Compound	Symmetry	Functional	Energy relative to the composition-weighted average of AuPO$_{4}$ and AuAsO$_{4}$ in their C2/c forms [meV atom⁻¹]
Au$_{2}$AsPO$_{8}$	C2	r²SCAN+D3(BJ)	4.071